First-principles data

The etch step (*O)3SiH + HF(g) → (*O)3SiF + H2(g) (HF replacing H) on α-cristobalite SiO2(101) slab terminated by 4.9 single Si–OH groups per nm² of surface (in-plane cell area of 1.63 nm²) was studied in HSE06-D3(BJ)//r²SCAN+rVV10 with a CCSD(T) cluster correction (remark: r2SCAN+rVV10 missed its lab check on barriers), where its activation barrier relative to the adsorbed reactants equals 2.05 eV, its ΔE_TS vs. isolated reactants equals 1.42 eV and its backward activation energy E_a,b (adsorbed products as reference) equals 2.91 eV.